{"compound": "Au5PtLi2", "space_group": "I4/mmm", "method": "DFT (r2SCAN)", "interband ε2 (3 eV)": 9.6, "interband ε2 (5 eV)": 5.0}